Simulation summary

| Compound | Symmetry | System | Functional | Remark | Result |
|---|---|---|---|---|---|
| isolated neutral Nb–Os diatomic system | - | spin-polarized (unrestricted), lowest state found | scalar-relativistic r2SCAN | spin-contaminated, so the true ground state's may differ | number of spin-up minus spin-down electrons with the atoms 0.4 Å apart 1; number of spin-up minus spin-down electrons with the atoms 2 Å apart 1 |
| transition state for the oxidative addition reaction IrCl3 + NH3 → IrH(NH2)Cl3 in the gas phase | - | singlet pathway | ωB97X-D3(BJ) | spin-contaminated | imaginary frequency ν‡ (absolute value) 1312 1/cm; length of the additional Cl-N bond between the two reactants 4.19 Å; Mayer bond index of the additional Cl–N bond joining the two reactants 0.12; sum of Hirshfeld atomic charges Σq over the fragment from reactant 1 -0.25 e; magnitude of the net spin population on the first reactant's atoms 0.43 |
| otherwise clean Si(001)-2×1, with one P atom just under the site | - | reaction PH2* → PH* + H* (decomposition of an adsorbed fragment; the group's H moves to a surface Si atom that is two bonds from its site, and its P atom bonds to a surface Si atom that is two bonds from its site) at the two atoms of one dimer (Si-PH2 and Si-H), 2.36 nm² cell | r2SCAN+rVV10 | a bare dimer is flat rather than buckled in some state | product-state bond length of the newly formed H–Si bond 1.49 Å; product-state bond length of the newly formed P–Si bond 2.42 Å |
| amorphous mixed oxide of indium, gallium and zinc in the atomic proportions 1:1:2 | - | Zn atom (bonded to 4 O; 2.83 Å from the defect) at an O vacancy holding one H (charge +1; as H on metal; the missing O was bonded to 1 In and 2 Zn; nearest metals Zn at 1.8 Å, In at 2.0 Å, Zn at 2.8 Å, Zn at 2.9 Å and Zn at 3.0 Å) | r²SCAN | such values missed their lab check; a learned potential made the glass; the sign means little, as η is near 1 | nuclear quadrupole coupling constant C_Q of ⁶⁷Zn -33.5 MHz; electric field gradient asymmetry parameter 0.96 |
| Lu5Tl3 | P63/mcm | geometry optimized at the r²SCAN level | HSE06 + Boltzmann transport with a constant relaxation time | the same calculation in r2SCAN missed its lab check on Hall coefficients for a constant mean free path; the mean Hall coefficient's sign depends on the scattering that is assumed | ordinary R_H at 295 K (H ∥ a, low-field limit, negative if electron-like) -10.2 ×10⁻¹⁰ m³/C; 295 K low-field ordinary Hall coefficient (B along c, electrons negative, holes positive) -1.58 ×10⁻¹⁰ m³/C; orientationally averaged weak-field ordinary Hall coefficient at 295 K -7.36 ×10⁻¹⁰ m³/C |
| reaction WOCl4(g) + 4 SiH3CH3(g) → WSi2(s) + 2 SiCl2(g) + CO(g) + 15/2 H2(g) + 3 CH3(g) | - | - | rev-vdW-DF2 | this method missed its lab check, putting depositions too far uphill | electronic energy of reaction 8.73 eV; thermodynamic driving force as ΔG of reaction at 200 °C, each gas at 1 bar 2.65 eV; thermodynamic driving force as ΔG of reaction at 300 °C, each gas at 1 bar 1.58 eV; thermodynamic driving force as ΔG of reaction at 400 °C, each gas at 1 bar 0.50 eV |
| amorphous InGaZnO4 with a low mass density of 5.53 g cm⁻³ | - | O atom (bonded to 2 In and 1 Zn; 3.30 Å from the defect) at an O vacancy holding one H (charge -1; as H on metal; the missing O was bonded to 3 In and 1 Ga; nearest metals Ga at 2.0 Å, In at 2.2 Å, In at 2.3 Å, In at 2.7 Å and In at 3.0 Å) | LAK on r2SCAN geometries | such values missed their lab check; a learned potential made the glass; metals trap two of the electrons, and in HSE06 such forms are almost never as stable as charge +1 | ¹⁷O QCC (C_Q) 4.10 MHz |
| monoclinic ZrO2 | P21/c | zirconium-site germanium, μ_tot(q = +1) = 1 μB, μ_tot(q = 0) = 0 μB | r²SCAN | the host itself traps this carrier about as well; this method missed its lab check | charge-state transition level (0/+) referenced to the VBM 0.05 eV; charge-state transition level (0/+) under the CBM 4.11 eV |
| abstraction reaction SnCl4 + SiH3 → SnCl3 + SiH3Cl in the gas phase | - | - | transition-state theory with Eckart tunneling on CCSD(T)//ωB97X-D3(BJ) | this method's rates of abstraction were about tenfold off measurements; overstated, as the saddle lies below the reactants; its basis overbinds saddles with such heavy atoms, so the barrier is probably too low | log₁₀[k_∞(100 °C)/(cm³ molec⁻¹ s⁻¹)] -15.7; log₁₀[k_∞(200 °C)/(cm³ molec⁻¹ s⁻¹)] -15.1; log₁₀[k_∞(300 °C)/(cm³ molec⁻¹ s⁻¹)] -14.7; log₁₀[k_∞(400 °C)/(cm³ molec⁻¹ s⁻¹)] -14.4 |
| 2H-phase MoSe2 (P63/mmc) with 1.56% P-for-Se substitution (dopant concentration 5.0×10²⁰ cm⁻³) | - | non-SOC calculation, bulk layered phase, ordered array of charge-neutral dopants, undoped lattice constants from r2SCAN+rVV10 | LAK on r2SCAN+rVV10 geometries | the same calculation in HSE06 missed its lab check; the sampled k-points may miss some valleys | hole optical mass in the jellium-doped pure host at equal carrier density 0.988 m₀; unscreened plasma frequency ħω_p (undoped host, same hole density, compensating jellium) 0.839 eV |
| nickel adatom on free-standing single-layer 1T-PtS2 | - | - | rev-vdW-DF2 | such values missed their lab check | charge-state transition level (+/2+) referenced to the VBM -0.81 eV; charge-state transition level (+/2+) under the CBM 2.57 eV; (+2/+1) charge transition level relative to the vacuum level -7.38 eV |
| amorphous mixed oxide of indium, gallium and zinc in the atomic proportions 1:2:1 | - | O atom (neighbours Zn at 1.97 Å (which has 4 O), Zn at 2.00 Å (4 O), In at 2.14 Å (4 O), In at 2.21 Å (6 O); 3.53 Å from the defect) at an O vacancy holding one H (charge 0; as H on metal; the missing O was bonded to 2 In, 1 Ga and 1 Zn; nearest metals In at 1.7 Å, Zn at 1.9 Å, Ga at 2.5 Å, In at 2.7 Å and Zn at 3.9 Å) | r²SCAN | not checked against measurements; a learned potential made the glass; this form is never the stable one in HSE06 | isotropic hyperfine interaction constant of the ¹⁷O nucleus -28.5 MHz; smallest-magnitude principal component of the oxygen-17 hyperfine interaction -23.1 MHz; principal ¹⁷O HFCC (middle in magnitude) -23.3 MHz; largest-magnitude principal component of the oxygen-17 hyperfine interaction -39.2 MHz |
| α-quartz SiO2 | - | carbon-carbon pair (C_O–C_O), charge -1, spin 1/2, about C1 symmetry, nucleus: O with 2 Si at 1.60 to 1.65 Å, 2.86 Å from the atom with the most spin | DD-PBE0 on HSE06 geometries | - | ¹⁷O Fermi contact term -11.4 MHz; ¹⁷O axial hyperfine parameter b with A∥ = a + 2b -3.61 MHz; ¹⁷O quadrupolar coupling constant C_Q -5.04 MHz; Voronoi spin population of the atom 0.022 electrons |
| OsSi | Pm-3m | randomly placed Si vacancies, 6.1 per 100 lattice sites, or 12% of the Si sites | GGA-PBEsol | - | theoretical density 14.4 g/cm³; volume change relative to the perfect crystal with the same number of lattice sites (uncertainty at least 0.5 percentage points) -2.5 % |
| gas-phase abstraction Ru(PhEt)(chd) + H → Ru(cyclo[C(CHCH3)CHCHCHCHCH])(chd) + H2 | - | PhEt: ethylbenzene, chd: 1,3-cyclohexadiene | r2SCAN-D4//ωB97X-D3(BJ) | the same calculation in ωB97M-V missed its lab check on transition metals' reaction enthalpies | heat of reaction ΔH at 298 K -78.6 kJ/mol |
| gas-phase reaction TeH(tBu) → Te + isobutane | - | - | transition-state theory on PBE0-D3(BJ) | not checked against measurements; the products need a change of spin | log10 of the high-pressure-limit rate constant in s⁻¹ at 200 °C -4.3; log10 of the high-pressure-limit rate constant in s⁻¹ at 300 °C -1.2; log10 of the high-pressure-limit rate constant in s⁻¹ at 400 °C 1.0 |
| distorted form of the adsorbate-free c-TaN(100) surface | - | surface Ta atom (bonded to H and 5 N; 0.5 Å below the adsorbate-free surface's top heavy atom) beside reacted HBr (split into Br (on Ta) and H (on Ta)), adsorption density 0.65 nm⁻² | r2SCAN+rVV10 | the thin slab distorts; the surface is metastable, as it has a lower form; other products may be lower | r(Ta-H) 1.78 Å; shortest Ta–N bond 2.11 Å; longest Ta–N bond 2.35 Å |
| CoCl(NH3)⁻ + Cl dissociation channel of electron attachment to an isolated CoCl2(NH3) molecule | - | - | B2GP-PLYP-D3(BJ)//ωB97X-D3(BJ) | not checked against measurements; a ground state's spin is unsure | minimum energy thermochemically required for the reaction at 0 K 3.14 eV |
| PH2(a) → PH(a) + H(a) on CoAl(110)-Al/Co | - | - | harmonic transition-state theory on rev-vdW-DF2 | this method missed its lab check on barriers | log10 of the forward rate coefficient in s⁻¹ at 200 °C 11.3; log10 of the forward rate coefficient in s⁻¹ at 300 °C 11.6; log10 of the forward rate coefficient in s⁻¹ at 400 °C 11.9; log10 k_b (s⁻¹ per site, unit coverages) at 300 °C 7.8 |
| the aqueous cleavage of the Si-C bond of Si(OH)3-CH(SiH3)2 (a cluster model of SiC or SiCO) by HF2⁻ | - | 3 further explicit waters, etchant at 1 mol/L, associative path | r2SCAN-D4/SMD//B3LYP-D4 | this method missed its lab check; the change with temperature is unreliable | log10 of the Eyring rate constant per bond (s⁻¹) at 80 °C and 1 M etchant -4.2 |
| MoP | P-6m2 | self-supporting film (orientation (0001), thickness 1.75 nm), 11-atomic-layer slab, Mo termination on both surfaces, ordered H overlayer adsorbed on the upper one at a coverage of 5.5 atoms/nm² | PBEsol on rescaled r2SCAN geometries | not checked against measurements | adsorption energy per H atom relative to ½ H2 (negative = bound, no ZPE) -0.97 eV |
| NH2/H-terminated AlN(10-10) (one NH2 per surface Al, one H per surface N) | - | reaction N-H* + BCl3 → N-BCl2* + HCl (first ligand exchange), slab area 0.93 nm² per cell | transition-state theory on HSE06-D3(BJ)//r2SCAN+rVV10 | r2SCAN+rVV10 missed its lab check on barriers; a lower path may exist; the products lie above the transition state | lg(k/s⁻¹) for passage over the barrier from the adsorbed state at 100 °C 10.4; lg(k/s⁻¹) for passage over the barrier from the adsorbed state at 200 °C 10.8; lg(k/s⁻¹) for passage over the barrier from the adsorbed state at 300 °C 11.1; lg(k/s⁻¹) for passage over the barrier from the adsorbed state at 400 °C 11.3 |
| gas-phase dissociation MoCl4(PMe3)2⁺ → MoCl3(PMe3)2 + Cl⁺ | - | - | ωB97M-V//ωB97X-D3(BJ) | not checked against measurements | E_diss at 0 K 8.73 eV |
| bare W(110) | - | reaction Mo(MeCp)(CO)2(NO) → O* + C8H7MoNO2* (Mo(MeCp)(CO)2(NO) = dicarbonyl(methylcyclopentadienyl)(nitrosyl)molybdenum) at a full inhibitor layer of acetic acid (bound by AcOH → C2H3O2* + ½ H2; 7.4 per nm²), 1.48 nm² cell, gas at 10 Pa | transition-state theory on r2SCAN+rVV10 | not checked against measurements; from a constrained structure, not a true saddle; the final products' energy is unknown; the inhibitors move aside, over an unknown barrier; with estimated vibrations | log10 of the net turnover frequency in s⁻¹ at 150 °C, neglecting competing reactions -48.9; log10 of the net turnover frequency in s⁻¹ at 250 °C, neglecting competing reactions -40.6; log10 of the net turnover frequency in s⁻¹ at 350 °C, neglecting competing reactions -34.9 |
| intermediate in the gas-phase ligand-exchange reaction SnCl2 + AlH3 → SnHCl + AlH2Cl | - | S = 0, new bonds formed and old bonds not yet broken | r2SCAN-D4//ωB97X-D3(BJ) | not checked against measurements | H_rel (298 K, separated reactants as zero) -141.1 kJ/mol |
| Cl-covered Ir(111) at a coverage of 11.8 Cl atoms/nm², starting from the clean surface | - | removal of one surface atom as IrCl3(g), 0.76 nm^2 surface supercell | RPBE//r2SCAN+rVV10 | not checked against measurements; a rebuilt layer, which a real surface needn't reach; an upper bound | energy required for removal at the least strongly held site found, any ligands being taken from the surface 0.81 eV |
| clean Si(001)-2x1 | - | reaction Si2H6(g) → Si2H5* + H* (dissociative adsorption) at neighbouring atoms of two dimers in one row (bare Si and bare Si), periodic surface cell, 2.36 nm² | r2SCAN+rVV10 | - | Si–Si distance for the bond formed in the reaction, in the product 2.35 Å; product-state bond length of the newly formed H–Si bond 1.50 Å |
| atomic O on the Al/Rh-terminated RhAl(110) surface | - | the most weakly bound atom of an adsorbed layer of 5.3 O atoms/nm² (4 per cell), with the others left on the surface, most stable site | rev-vdW-DF2 | - | O height above the topmost atoms of the clean surface 1.13 Å; O–Al nearest-neighbour distance 1.79 Å; r(O···O) to the closest other O in the layer 3.06 Å; Bader effective charge of O -1.43 e |
| otherwise clean Ge(001)-2×1 | - | reaction SiH2* → SiH* + H* (decomposition of an adsorbed fragment; the group's H moves to a surface Ge atom that is bonded to its site) bridging neighbouring atoms of two dimers in one row (Ge and Sn), 2.56 nm² cell | r2SCAN+rVV10 | not checked against measurements; the initial surface has a lower form; the surface rearranged as it relaxed | ΔE_r to the product at the lowest-energy site found -0.26 eV |
| one Ta atom filling a single Cu vacancy 3.5 Å beneath the Al-terminated (001) facet of CuAl2 (θ) | - | - | BEEF-vdW on rescaled rev-vdW-DF2 geometries | the same calculation in rev-vdW-DF2 missed its lab check on pure metals; a whole plane shifted sideways, so it may depend on the slab's size | energy to replace one copper atom with tantalum using the elemental solids as reservoirs 1.72 eV |
| monoclinic HfO2 | P21/c | Zr on Hf's site next to a vacancy of O, charge 0, on the O site with 4 Hf at 2.14 to 2.25 Å, atom: O with 3 Hf at 2.16 to 2.21 Å and 1 Zr at 2.22 Å, 2.2 Å from the defect | r2SCAN ΔSCF | such values missed their lab check | O 1s core-level shift relative to the same site in the perfect crystal 0.03 eV; O 1s core-level binding energy shift relative to the average over O sites in the perfect crystal 0.27 eV; initial-state contribution to the O 1s core-level shift relative to the same site in the perfect crystal 0.14 eV; ΔE_B(O 1s) due to final-state effects (vs. the same site in the pristine host) -0.11 eV |
| SiHCH2CHCH2* ⟶ SiCH2CHCH2* + H* at the Si-terminated (011) facet of IrSi (lattice constants b < a < c) | - | - | harmonic transition-state theory on RPBE//rev-vdW-DF2 | - | log10 of the forward rate coefficient in s⁻¹ at 200 °C 11.2; log10 of the forward rate coefficient in s⁻¹ at 300 °C 11.6; log10 of the forward rate coefficient in s⁻¹ at 400 °C 11.8; log10 k_b (s⁻¹ per site, unit coverages) at 300 °C 8.1 |